1. AuBS2 (#15), hole carriers: r2SCAN + spin-orbit coupling absolute Seebeck coefficient S(T = 300 K) at doping level N = 1e+18 cm⁻³ 517 uV/K, absolute Seebeck coefficient S(T = 300 K) at doping level N = 1e+19 cm⁻³ 321 uV/K, absolute Seebeck coefficient S(T = 300 K) at doping level N = 1e+20 cm⁻³ 144 uV/K, absolute Seebeck coefficient S(T = 300 K) at doping level N = 1e+21 cm⁻³ 36 uV/K